When vacancy-mediated migration of gold in Ti2CN (I41/amd) (ordered compound, not a random alloy, X_Ti–V_Ti pair (X = migrating atom)) is calculated with r²SCAN (remark: this method missed its lab check; diffusion in real samples may be far faster), the Q with thermal equilibrium vacancies (relative to bulk Ti) is 8.25 eV.
When the reaction Ge-H* + ZnEt2 → Ge-ZnEt* + C2H6 (ligand exchange on a hydrogen-ended surface) on Ge(111), with one H on each top Ge atom (1.25 nm² cell) is calculated with transition-state theory on rev-vdW-DF2//r²SCAN+rVV10 (remark: not checked against measurements), the log10(k/s⁻¹) from the adsorbed state at 300 °C is 3.9 and the log10(k/s⁻¹) from the adsorbed state at 400 °C is 5.2.